{"compound": "InGaZnO4 quenched into the amorphous state at 270 K ps⁻¹", "system": "O atom (neighbours Zn at 1.87 Å (which has 4 O), Zn at 1.98 Å (5 O), In at 2.08 Å (6 O), In at 2.22 Å (6 O)), undefected host, quenched structure no. 3, broadening width 1 eV, energies corrected to reproduce the experimental peak in ZnO", "method": "r²SCAN with half a core hole", "remark": "such values missed their lab check; a learned potential made the glass", "E_onset (O K-edge, σ = 0.25 Mb) [eV]": 532.18, "centroid energy of the O K-edge absorption spectrum between 528 and 548 eV [eV]": 539.12, "O K-edge XAS peak position (1st of 2 peaks) [eV]": 534.9, "hν at the 2nd of 2 O K-edge absorption maxima [eV]": 539.3}